Computed values

hydrolysis of the Si–N bond in the silicon nitride cluster model Si(NHSiH$_{3}$)F$_{2}$-NHSiH$_{3}$ by water in aqueous solution, associative mechanism, in pure water, 3 extra water molecules treated explicitly
functional: ωB97M-V/C-PCM//B3LYP-D4
remark: this method missed its lab check; the change with temperature is unreliable; ωB97M-V's Si-N barriers are far below those from measured etch rates
common logarithm of the transition-state theory (TST) rate per bond per second in pure water at 80 °C: 4.8
common logarithm of the transition-state theory (TST) rate per bond per second in pure water at 160 °C: 4.5

the aqueous cleavage of the Si-N bond of Si(OSiH3)2(OH)-NHSiH3 (a cluster model of silicon oxynitride) by HF, 3 further explicit waters, etchant at 1 mol/L, associative path
functional: ωB97M-V/C-PCM//B3LYP-D4
remark: this method missed its lab check; the change with temperature is unreliable; ωB97M-V's Si-N barriers are far below those from measured etch rates
log10(k$_{Eyring}$/s⁻¹) per bond at 80 °C with 1 mol/L etchant: 2.2

Si-Si bond-breaking attack of HF$_{2}$⁻(aq) on the Si(OH)$_{3}$-SiH$_{3}$ cluster model of silicon, explicit solvation by 4 further H2O, 1 mol dm⁻³ etchant, by an associative mechanism
functional: r2SCAN-D4/SMD//B3LYP-D4
remark: this method missed its lab check; the change with temperature is unreliable
log10(k$_{Eyring}$/s⁻¹) per bond at 80 °C with 1 mol/L etchant: 4.3

reaction of HF with Sn(OH)$_{3}$–OSn(OH)$_{3}$ (model compound for SnO$_{2}$) that cleaves the Sn–O linkage in aqueous solution, 1 further explicit water, etchant at 1 mol/L, a path on which the metal first binds the new group
functional: r2SCAN-D4/SMD//B3LYP-D4
remark: this method missed its lab check; the change with temperature is unreliable; the metal has fewer neighbors than in many solids, so may react far more easily than its film; the metal may hold too few waters; ωB97M-V's barriers on metals are below measured ones; forms with a further bridge, which can be much lower, were left out
log10(k$_{Eyring}$/s⁻¹) per bond at 80 °C with 1 mol/L etchant: 4.7

the aqueous oxidation of the Si-C bond of Si(OH)3-CH2SiH3 (a cluster model of SiC or SiCO) by H2SO5, 3 further explicit waters, etchant at 1 mol/L, its parts already together, multistep oxidation
functional: ωB97M-V/C-PCM//B3LYP-D4
remark: this method missed its lab check; the change with temperature is unreliable; probably too high, as this functional overestimates saddles with a long O-O bond
common logarithm of the transition-state theory (TST) rate per bond per second with 1 molar pre-associated etchant at 80 °C: -10.7
common logarithm of the transition-state theory (TST) rate per bond per second with 1 molar pre-associated etchant at 130 °C: -9.0

the aqueous cleavage of the Si-C bond of SiF3-CH2CH2SiH3 (a cluster model of SiC or SiCO) by water, 3 further explicit waters, in pure water, associative path
functional: r2SCAN-D4/SMD//B3LYP-D4
remark: this method missed its lab check; the change with temperature is unreliable
common logarithm of the transition-state theory (TST) rate per bond per second in pure water at 80 °C: -7.3
common logarithm of the transition-state theory (TST) rate per bond per second in pure water at 160 °C: -5.2

OH⁻-induced splitting of Ga(OH)$_{2}$(H$_{2}$O)-PH$_{2}$ (GaP model cluster) at its Ga–P bond under aqueous conditions, no further explicit waters, etchant at 1 mol/L, hydrolysis
functional: LC-ωPBE-D3(BJ)/SMD//B3LYP-D4
remark: this method missed its lab check; the change with temperature is unreliable; the metal has fewer neighbors than in many solids, so may react far more easily than its film; the metal may hold too few waters; with so few waters the separated reactants lie too high, so the etchant seems too reactive; ωB97M-V's barriers on metals are below measured ones
log10(k$_{Eyring}$/s⁻¹) per bond at 80 °C with 1 mol/L etchant: -2.1

Si–Si bond rupture in aqueous medium with F⁻ as the etching species (silicon represented by the cluster Si(SiH$_{3}$)(OH)$_{2}$–SiH$_{3}$), explicit solvation by 3 further H2O, 1 mol dm⁻³ etchant, by an associative mechanism
functional: PBE0-D3(BJ)/SMD//B3LYP-D4
remark: this method missed its lab check; the change with temperature is unreliable
log10(k$_{Eyring}$/s⁻¹) per bond at 80 °C with 1 mol/L etchant: 4.0

Si-C cleavage by F⁻(aq) in Si(CH$_{2}$SiH$_{3}$)(OH)$_{2}$-CH$_{2}$SiH$_{3}$ (cluster model for SiC or SiCO), explicit solvation by 3 further H2O, 1 mol dm⁻³ etchant, by an associative mechanism
functional: ωB97M-V/C-PCM//B3LYP-D4
remark: this method missed its lab check; the change with temperature is unreliable
log10(k$_{Eyring}$/s⁻¹) per bond at 80 °C with 1 mol/L etchant: -8.5

Si-O bond breaking by HF$_{2}$⁻ (aqueous, SiO_xN_y cluster model SiF$_{3}$-OSi(NH$_{2}$)$_{3}$), explicit solvation by 3 further H2O, 1 mol dm⁻³ etchant, by an associative mechanism
functional: ωB97M-V/C-PCM//B3LYP-D4
remark: this method missed its lab check; the change with temperature is unreliable
log10(k$_{Eyring}$/s⁻¹) per bond at 80 °C with 1 mol/L etchant: 3.8

F⁻-induced Si–N bond scission in Si(NH$_{2}$)$_{2}$F-NHSiH$_{3}$ (a cluster representing silicon nitride) in water, explicit solvation by 4 further H2O, 1 mol dm⁻³ etchant, by an associative mechanism
functional: r2SCAN-D4/SMD//B3LYP-D4
remark: this method missed its lab check; the change with temperature is unreliable; probably overstates the barrier, as another protonated group would leave first; ωB97M-V's Si-N barriers are far below those from measured etch rates
log10(k$_{Eyring}$/s⁻¹) per bond at 80 °C with 1 mol/L etchant: 1.9

the aqueous cleavage of the Si-Ge bond of Si(OSiH3)(GeH3)2-GeH3 (a cluster model of SiGe under its native oxide) by HF, 3 further explicit waters, etchant at 1 mol/L, associative path
functional: PBE0-D3(BJ)/SMD//B3LYP-D4
remark: this method missed its lab check; the change with temperature is unreliable; ωB97M-V's barriers for Ge and SiGe are far above those from measured etch rates
log10(k$_{Eyring}$/s⁻¹) per bond at 80 °C with 1 mol/L etchant: -1.3

the aqueous oxidation of the Ge-Si bond of GeH2(SiH3)-SiH3 (a cluster model of SiGe) by H2O2 with H3O⁺, 3 further explicit waters, etchant at 1 mol/L, its parts already together, one-step oxidation
functional: r2SCAN-D4/SMD//B3LYP-D4
remark: this method missed its lab check; the change with temperature is unreliable; ωB97M-V's barriers for Ge and SiGe are far above those from measured etch rates
common logarithm of the transition-state theory (TST) rate per bond per second with 1 molar pre-associated etchant at 80 °C: -0.9

Si(GeH$_{3}$)$_{2}$(OH)-H + CH3CO3H reaction in water (Si-H bond oxidation, SiGe cluster model), reactants plus 3 explicit H2O, etchant conc. 1 M, multistep oxidative route
functional: PBE0-D3(BJ)/SMD//B3LYP-D4
remark: this method missed its lab check; the change with temperature is unreliable
log10(k$_{Eyring}$/s⁻¹) per bond at 80 °C with 1 mol/L etchant: -1.1

the aqueous oxidation of the Si-Sn bond of SiH3-SnH3 (a cluster model of SiGeSn) by H2O2, 3 further explicit waters, etchant at 1 mol/L, multistep oxidation
functional: DLPNO-CCSD(T)/CBS//B3LYP-D4 plus ωB97M-V/SMD solvation
remark: this method missed its lab check; the change with temperature is unreliable
log10(k$_{Eyring}$/s⁻¹) per bond at 80 °C with 1 mol/L etchant: -6.5

the aqueous cleavage of the Zn-O bond of Zn(OH)(H2O)2-OZn(OH)(H2O)2 (a cluster model of an oxide of In, Ga, Zn or Sn, such as IGZO or ITO) by F⁻, 3 further explicit waters, etchant at 1 mol/L, a path on which the metal first binds the new group
functional: PBE0-D3(BJ)/SMD//B3LYP-D4
remark: this method missed its lab check; the change with temperature is unreliable; the metal has fewer neighbors than in many solids, so may react far more easily than its film; the metal may hold too few waters; ωB97M-V's barriers on metals are below measured ones; forms with a further bridge, which can be much lower, were left out
log10(k$_{Eyring}$/s⁻¹) per bond at 80 °C with 1 mol/L etchant: 7.5

Si–N scission by H$_{3}$PO$_{4}$(aq) at Si(OH)$_{2}$-NH in cyclo-Si(OH)$_{2}$NH(SiH$_{2}$NH)$_{2}$ (Si3N4 cluster model), explicit solvation by 3 further H2O, 1 mol dm⁻³ etchant, by an associative mechanism
functional: PBE0-D3(BJ)/SMD//B3LYP-D4
remark: this method missed its lab check; the change with temperature is unreliable; ωB97M-V's Si-N barriers are far below those from measured etch rates
log10(k$_{Eyring}$/s⁻¹) per bond at 80 °C with 1 mol/L etchant: 7.0
log10(k$_{Eyring}$/s⁻¹) per bond at 160 °C with 1 mol/L etchant: 6.0

the aqueous cleavage of the Si-N bond of Si(SiH3)2(NH2)-NHSiH3 (a cluster model of silicon-rich nitride) by acid hydrolysis with H3O⁺, 3 further explicit waters, etchant at 1 mol/L, associative path
functional: r2SCAN-D4/SMD//B3LYP-D4
remark: this method missed its lab check; the change with temperature is unreliable; ωB97M-V's Si-N barriers are far below those from measured etch rates
log10(k$_{Eyring}$/s⁻¹) per bond at 80 °C with 1 mol/L etchant: 9.2
log10(k$_{Eyring}$/s⁻¹) per bond at 160 °C with 1 mol/L etchant: 7.9

the aqueous cleavage of the Si-Ge bond of SiF3-GeH3 (a cluster model of SiGe) by HF2⁻, 3 further explicit waters, etchant at 1 mol/L, associative path
functional: PBE0-D3(BJ)/SMD//B3LYP-D4
remark: this method missed its lab check; the change with temperature is unreliable; ωB97M-V's barriers for Ge and SiGe are far above those from measured etch rates
log10(k$_{Eyring}$/s⁻¹) per bond at 80 °C with 1 mol/L etchant: 5.9

aqueous-phase rupture of the Si–O linkage in Si(OH)$_{3}$-OSi(OH)$_{3}$, a cluster mimicking SiO$_{2}$, by a pair of HF molecules, 1 M pre-complexed etchant, +3 explicit H2O, associative route
functional: r2SCAN-D4/SMD//B3LYP-D4
remark: this method missed its lab check; the change with temperature is unreliable
common logarithm of the transition-state theory (TST) rate per bond per second with 1 molar pre-associated etchant at 80 °C: 4.7

aqueous cleavage of the B-O bond of [B(OH)3-OSiH3]⁻ (a cluster model of borosilicate glass) by water, 3 further explicit waters, in pure water, dissociative path
functional: LC-ωPBE-D3(BJ)/SMD//B3LYP-D4
remark: this method missed its lab check; the change with temperature is unreliable
common logarithm of the transition-state theory (TST) rate per bond per second in pure water at 80 °C: 4.7
common logarithm of the transition-state theory (TST) rate per bond per second in pure water at 160 °C: 4.8

the aqueous cleavage of the Si-Si bond of SiH2(OH)-SiH2PH2 (a cluster model of phosphorus-doped silicon) by water, 3 further explicit waters, in pure water, direct path with no adduct
functional: DLPNO-CCSD(T)/CBS//B3LYP-D4 plus ωB97M-V/SMD solvation
remark: this method missed its lab check; the change with temperature is unreliable
common logarithm of the transition-state theory (TST) rate per bond per second in pure water at 80 °C: -5.4
common logarithm of the transition-state theory (TST) rate per bond per second in pure water at 160 °C: -3.5

aqueous H$_{2}$O$_{2}$ oxidation of the Si-Ge bond in a Si(OSiH$_{3}$)(GeH$_{3}$)$_{2}$-GeH$_{3}$ cluster representing SiGe with a native oxide layer, reactants plus 3 explicit H2O, etchant conc. 1 M, multistep oxidative route
functional: ωB97M-V/C-PCM//B3LYP-D4
remark: this method missed its lab check; the change with temperature is unreliable; ωB97M-V's barriers for Ge and SiGe are far above those from measured etch rates
log10(k$_{Eyring}$/s⁻¹) per bond at 80 °C with 1 mol/L etchant: -4.9

H$_{3}$O⁺-assisted hydrolysis of Si(OH)$_{3}$–NHCH$_{3}$ (a cluster mimicking SiCN) at the Si–N bond in water, explicit solvation by 3 further H2O, 1 mol dm⁻³ etchant, by an associative mechanism
functional: LC-ωPBE-D3(BJ)/SMD//B3LYP-D4
remark: this method missed its lab check; the change with temperature is unreliable; ωB97M-V's Si-N barriers are far below those from measured etch rates
log10(k$_{Eyring}$/s⁻¹) per bond at 80 °C with 1 mol/L etchant: 7.6
log10(k$_{Eyring}$/s⁻¹) per bond at 160 °C with 1 mol/L etchant: 7.4

aqueous Si-O bond rupture in the Si(NHSiH$_{3}$)(OSiH$_{3}$)(OH)-OSiH$_{3}$ cluster model of Si oxynitride with HF as the etching species, explicit solvation by 3 further H2O, 1 mol dm⁻³ etchant, by an associative mechanism
functional: r2SCAN-D4/SMD//B3LYP-D4
remark: this method missed its lab check; the change with temperature is unreliable
log10(k$_{Eyring}$/s⁻¹) per bond at 80 °C with 1 mol/L etchant: 3.8

aqueous-phase scission of the Si-O linkage by HF with H$_{3}$O⁺ in the Si(CH$_{3}$)$_{2}$(OH)-OSi(OH)$_{3}$ cluster representing a low-κ organosilicate dielectric, 3 additional explicit water molecules, 1 M preassociated etchant, direct pathway without adduct formation
functional: PBE0-D3(BJ)/SMD//B3LYP-D4
remark: this method missed its lab check; the change with temperature is unreliable; a lower path may exist
common logarithm of the transition-state theory (TST) rate per bond per second with 1 molar pre-associated etchant at 80 °C: -0.6

attack of HF$_{2}$⁻, accompanied by NH$_{4}$⁺, that cleaves the Si–O bond of Si(OSiH$_{3}$)F$_{2}$-OSiH$_{3}$ (a molecular model of SiO$_{2}$) in water, 1 M pre-complexed etchant, +3 explicit H2O, associative route
functional: PBE0-D3(BJ)/SMD//B3LYP-D4
remark: this method missed its lab check; the change with temperature is unreliable
common logarithm of the transition-state theory (TST) rate per bond per second with 1 molar pre-associated etchant at 80 °C: 4.9

Si-N cleavage reaction in silicon nitride wet etching by aqueous OH⁻ (model cluster Si(NH$_{2}$)$_{3}$-NHSiF$_{3}$), explicit solvation by 3 further H2O, 1 mol dm⁻³ etchant, by an associative mechanism
functional: r2SCAN-D4/SMD//B3LYP-D4
remark: this method missed its lab check; the change with temperature is unreliable; ωB97M-V's Si-N barriers are far below those from measured etch rates
log10(k$_{Eyring}$/s⁻¹) per bond at 80 °C with 1 mol/L etchant: 1.9

Si–N scission by HF(aq) at Si(NH$_{2}$)$_{2}$-NH in cyclo-Si(NH$_{2}$)$_{2}$NH(SiH$_{2}$NH) (Si3N4 cluster model), explicit solvation by 3 further H2O, 1 mol dm⁻³ etchant, by an associative mechanism
functional: LC-ωPBE-D3(BJ)/SMD//B3LYP-D4
remark: this method missed its lab check; the change with temperature is unreliable; probably overstates the barrier, as another protonated group would leave first; ωB97M-V's Si-N barriers are far below those from measured etch rates
log10(k$_{Eyring}$/s⁻¹) per bond at 80 °C with 1 mol/L etchant: 10.1

aqueous-phase Si–H hydrolysis by H2O in the SiH(SiH$_{3}$)$_{2}$-H cluster model of Si, associative mechanism, in pure water, 3 extra water molecules treated explicitly
functional: ωB97M-V/C-PCM//B3LYP-D4
remark: this method missed its lab check; the change with temperature is unreliable
common logarithm of the transition-state theory (TST) rate per bond per second in pure water at 80 °C: -8.8
common logarithm of the transition-state theory (TST) rate per bond per second in pure water at 160 °C: -6.4

aqueous cleavage of the Si-Cl bond of Si(OSiH3)(OH)2-Cl (a cluster model of SiO2 with leftover Cl) by acid hydrolysis with H3O⁺, explicit solvation by 3 further H2O, 1 mol dm⁻³ etchant, by an associative mechanism
functional: PBE0-D3(BJ)/SMD//B3LYP-D4
remark: this method missed its lab check; the change with temperature is unreliable; probably too high, as the hydronium must stay beside the bond
log10(k$_{Eyring}$/s⁻¹) per bond at 80 °C with 1 mol/L etchant: 2.1
log10(k$_{Eyring}$/s⁻¹) per bond at 160 °C with 1 mol/L etchant: 2.2

aqueous cleavage of the Si-O bond of Si(OH)3-OH by F⁻ with NH4⁺, 1 M pre-complexed etchant, +3 explicit H2O, associative route
functional: LC-ωPBE-D3(BJ)/SMD//B3LYP-D4
remark: this method missed its lab check; the change with temperature is unreliable
common logarithm of the transition-state theory (TST) rate per bond per second with 1 molar pre-associated etchant at 80 °C: 2.1